DFT results

formula; symmetry; case; method; rigid decohesion energy at an opening of 0.25 Å [J m-2]; rigid decohesion energy at an opening of 0.45 Å [J m-2]; rigid decohesion energy at an opening of 0.65 Å [J m-2]; rigid decohesion energy at an opening of 0.9 Å [J m-2]; rigid decohesion energy at an opening of 1.4 Å [J m-2]; rigid decohesion energy at an opening of 2.2 Å [J m-2]
Rh; Fm-3m; cleavage through a sheet of Ir on Rh sites in the (111) plane, 4.0 Ir per nm² or 1 per 4 primitive cells of the plane, neutral cell, cut between atomic planes 2.19 Å apart; r²SCAN; 0.476; 1.163; 1.864; 2.627; 3.669; 4.389